Simulation summary

crystal  case  theory  remark  result
Si(001) surface with a 2×1 surface unit cell and H termination  reaction H* + H* → H2(g) (recombinative desorption) at neighbouring atoms of two dimers in one row (Si-H and Si-H), periodic surface cell, 2.36 nm²  transition-state theory on ωB97M-V//r²SCAN+rVV10  r2SCAN+rVV10 missed its lab check on barriers  log10[k(400 °C)/s⁻¹] -6.9; log10[k(600 °C)/s⁻¹] -2.1; log10[k(800 °C)/s⁻¹] 1.0; log10[k(1000 °C)/s⁻¹] 3.1
otherwise Cl-terminated Si(001)-(2×1)  reaction C2H4(g) → C2H4* (addition to dangling bonds; one C atom bonds to each site) at the two atoms of one dimer (bare Ge and bare Ge), periodic surface cell, 2.36 nm²  transition-state theory on rev-vdW-DF2//r²SCAN+rVV10  r2SCAN+rVV10 missed its lab check on barriers  log10 of the rate constant in s⁻¹ from the adsorbed state at 1000 °C 11.4
hydroxylated α-cristobalite SiO2(101) with 4.9 single silanols per nm²  etch step (*O)2(*S)SiF + HF(g) + H2O(g) → (*O)(*S)SiF2 + *OH + H2O(g) (HF breaking the Si-O back bond, with H2O as the proton's relay; S in place of one of the site's O neighbours), 1.63 nm^2 surface supercell  transition-state theory on HSE06-D3(BJ)//r²SCAN+rVV10  r2SCAN+rVV10 missed its lab check on barriers; the products lie above the transition state  log10 of the rate constant (s⁻¹) from the adsorbed state at 25 °C -10.1; log10 of the rate constant (s⁻¹) from the adsorbed state at 250 °C -0.8; log10 of the rate constant (s⁻¹) from the adsorbed state at 600 °C 4.0